{"formula": "rock-salt ZrN (001) surface", "sg": "Fm-3m", "case": "9.1 Å thin film", "xc": "PBEsol", "DOS within ~0.2 eV of E_F [states/eV per atom]": 0.412}